DFT results

TPSS gives the (110) surface of SnGe2Se2Te in Cmc2_1 (film thickness 5.7 Å) (remark: doubtful: it includes the strain energy of another functional's geometry) a surface formation energy of 0.06 J/m^2.